DFT results

Y2LuO4Cl (space group P4/mmm, tetragonal) | PBEsol | reciprocal of the direction-averaged inverse hole effective mass: 1.145 mₑ
Li6NbAsO8 (space group P2), +3% uniaxial strain along [010] | PBEsol (remark: doubtful) | reciprocal of the direction-averaged inverse hole effective mass: 1.967 mₑ
Sn3ZrS8, nanosheet, +1.5% in-plane uniaxial strain perpendicular to the shortest lattice vector, other dimensions fixed | LDA (remark: doubtful: the differences between the cells may be largely numerical noise or rounding) | reciprocal of the direction-averaged inverse hole effective mass: 0.360 mₑ
SnCd2GeO6 (space group R3, rhombohedral), (0001) biaxial strain, ε_∥ = +1%, ε_⊥ = 0 | PBE | reciprocal of the direction-averaged inverse hole effective mass: 2.124 mₑ | strain energy per atom: 2.751 meV per atom | half-trace of the in-plane stress tensor (compression negative): 4.022 GPa
ilmenite-type MnGeO3 (space group R-3), at 20 GPa | LDA (remark: doubtful) | reciprocal of the direction-averaged inverse hole effective mass: 2.443 mₑ
GaCu2InO4 (space group P-3m1) | PBEsol (remark: doubtful: the gap is so narrow that the bands may be inverted) | reciprocal of the direction-averaged inverse hole effective mass: 2.436 mₑ
ScGa3O6 (space group P-3m1) | PBEsol (remark: doubtful) | reciprocal of the direction-averaged inverse hole effective mass: 0.727 mₑ
NaGaF4 (space group R-3m) | LDA (remark: doubtful) | reciprocal of the direction-averaged inverse hole effective mass: 3.521 mₑ
Ga3PAs2 (space group Cc, monoclinic), +0.75% isotropic strain within the (010) plane | GLLB-SC | reciprocal of the direction-averaged inverse hole effective mass: 0.181 mₑ
HfZrTiSiO8 (space group I-4m2), +1% biaxial strain in the (110) plane | PBE | reciprocal of the direction-averaged inverse hole effective mass: 4.265 mₑ | strain energy per atom: 1.931 meV per atom | half-trace of the in-plane stress tensor (compression negative): 2.806 GPa
cubic WCaBa2O6, +1.6% isotropic strain within the (001) plane | PBEsol (remark: doubtful) | reciprocal of the direction-averaged inverse hole effective mass: 1.696 mₑ
SnGeSi2O8 (space group P3, trigonal), external pressure of 2 GPa | PBE (remark: doubtful) | reciprocal of the direction-averaged inverse hole effective mass: 2.576 mₑ
Sr2ScTaO6 (space group P4/mmm) | PW91 | reciprocal of the direction-averaged inverse hole effective mass: 1.458 mₑ
GeSiN2O (space group Cm), -1.5% biaxial strain in the (001) plane, other dimensions held | GLLB-SC (remark: doubtful) | reciprocal of the direction-averaged inverse hole effective mass: 2.508 mₑ
YGaAl4N6 (space group Cm), on the lattice of ScGaAl4N6 | PBEsol (remark: doubtful) | reciprocal of the direction-averaged inverse hole effective mass: 2.934 mₑ
Mo3WS4Se4 (space group Pm, monoclinic), (001) biaxial strain, ε_∥ = +2%, ε_⊥ = 0 | rev-vdW-DF2 | reciprocal of the direction-averaged inverse hole effective mass: 0.833 mₑ | strain energy per atom: 10.87 meV per atom | half-trace of the in-plane stress tensor (compression negative): 4.568 GPa
GaBiAg2O4 (space group P-3m1, trigonal) | LDA | reciprocal of the direction-averaged inverse hole effective mass: 1.592 mₑ
Ga4Hg11P4Cl16 (space group C2/m, monoclinic) | LDA (remark: doubtful) | reciprocal of the direction-averaged inverse hole effective mass: 2.310 mₑ
InAlP2 (space group P3m1), +3% uniaxial strain along [1-100] | GLLB-SC | reciprocal of the direction-averaged inverse hole effective mass: 0.330 mₑ
SnZr2Pb3O9 (space group P4/mmm, tetragonal), external pressure of 4 GPa | MS2 (remark: doubtful) | reciprocal of the direction-averaged inverse hole effective mass: 0.485 mₑ
BaO (space group P4/nmm) | GLLB-SC (remark: doubtful) | reciprocal of the direction-averaged inverse hole effective mass: 1.959 mₑ
S (space group P3_121, trigonal) | PBEsol | reciprocal of the direction-averaged inverse hole effective mass: 0.863 mₑ
W2SSe3, nanosheet, uniaxial ΔL/L_0 = +3% along the in-plane direction orthogonal to a shortest lattice vector | r2SCAN (remark: doubtful) | reciprocal of the direction-averaged inverse hole effective mass: 0.404 mₑ
SnGeSi8C10 (space group Pm, monoclinic), under +1.8% shear between [001] and [010] | PBEsol | reciprocal of the direction-averaged inverse hole effective mass: 0.605 mₑ | strain energy per atom: 1.503 meV per atom | τ_shear: 2.427 GPa